Computed values

Q: What does PBE, for the best-conducting or the mean polarisation give for Ca2 In1 Pd1 [Fm-3m, cubic] (wavelength: 633, thickness: 10)?
A: The energy ħω_pl of the lowest plasma resonance (highest-conductivity or mean polarisation) is 9.90 eV.

Task: estimate the r²SCAN, averaged at 300 K result for PbSeO3 [P21/m].
Answer: ⟨m<sub>h</sub>*⟩ 1.791 m_0

Task: estimate the the learned potential PET-MAD, at its own relaxed structure and not DFT's result for Be4 N5 Ti2 [R-3m, rhombohedral].
Answer: V<sub>0</sub> (MLIP-relaxed structure) 8.03 A^3/atom, MLIP formation energy (MLIP-relaxed structures) -1.347 eV/atom and formation energy with respect to competing phases, with relaxations and energies from the same ML interatomic potential 104 meV atom⁻¹

Q: What does r²SCAN with independent particles and HSE06's gap, where absorption reaches 1 per μm give for Cu1 Li2 S4 Ta1 [P-42m, tetragonal] (remark: by direct transitions alone, 0.33 eV above the indirect gap)?
A: The E(α = 1 μm⁻¹) is 3.68 eV.

Task: estimate the r²SCAN result for In2 Pt1 Y1 [Cmcm, orthorhombic].
Answer: solar absorptance of a flat surface 44 %, quasi-static Q<sub>LSPR</sub> (−ε<sub>1</sub>/ε<sub>2</sub>) at 633 nm 0.08, R at 633 nm 57 %, T<sub>vis</sub> (daylight, 10 nm thick film) 24 %, difference in reflectivity between polarization directions at a wavelength of 633 nm 4 points and avg. imaginary dielectric constant from band-to-band transitions (800–2500 nm) 26.8

Task: estimate the HSE06+D3 result for defect chalcopyrite HgAl<sub>2</sub>S<sub>4</sub>.
Answer: calculated band gap 3.4 eV

Task: estimate the r²SCAN+rVV10 result for chalcopyrite ZnSiAs2 [I-42d].
Answer: hole effective mass in the heaviest direction 0.39 m_0, energy separation to the next band at the valence band maximum 0.13 eV, closest approach in energy of the next band to the lowest conduction band in the vicinity of the CBM 0.16 eV, minimum splitting between the top two valence bands near the VBM 0.06 eV and n-type Fermi surface complexity factor N<sub>v</sub>*K* 2.1

Q: What does r²SCAN give for BaAg2GeS4 [I-42m]?
A: The larger of the average electron and hole effective masses is 0.59 m_0.

Q: What does r²SCAN+rVV10 with independent particles and G0W0's gap, where absorption reaches 1 per μm give for Cs2SCl5 [P4/mmm] (gap: G0W0, wavelength: 589, thickness: 500) (remark: 0.31 eV above the gap)?
A: The E(α = 1 μm⁻¹) is 2.77 eV.

Q: What does HSE give for SrCdZnO3 [Cmcm]?
A: The calculated band gap is 2.8 eV.

Task: estimate the r²SCAN result for B2 Cs1 O6 Ta1 [Pmn2<sub>1</sub>, orthorhombic].
Answer: electronic dielectric constant 3.21, lowest Γ-point optical vibrational wavenumber 14 cm^-1, top of the phonon spectrum at Γ with the LO–TO correction applied 1533 cm^-1, mean infrared-active phonon frequency 119 cm^-1 and phonon contribution to the static relative permittivity 10.9

Task: estimate the rev-vdW-DF2 result for Br6 Na2 Pd1 [P-31m, trigonal].
Answer: enthalpy of formation -0.8 eV/atom